Calculations on the recoil ejection of AlBr from the surface of (110) surface of aluminum, initially bare, with 6.7 bromine atoms added per square nanometer (recoil of 3.651 eV along the outward normal given to the entire AlBr group with the ligands it shares with neighbours, 7 Al–Al, 1 Al–Br and 1 Br–Al surface bonds, Al 2.24 Å beneath the top atom, cell area 0.90 nm², 0 K, one trajectory) with r²SCAN molecular dynamics yield a normal kinetic energy of AlBr at 195.98 fs of 0.80 eV, a normal kinetic energy of AlBr at 246.62 fs of 0.46 eV and a normal kinetic energy of AlBr at 305.06 fs of 0.33 eV.